DFT results

We ran r2SCAN with half a core hole on the mean spectrum of 8 random O atoms in amorphous InGaZnO4 with a low mass density of 5.24 g cm⁻³ (quenched, defect-free, sample ID 4, 1 eV broadening applied, energy calibrant: measured ZnO peak) (remark: not checked against measurements; a learned potential made the glass) and found that its O K-edge XAS cross section at the maximum of the sole peak is 1.05 Mb.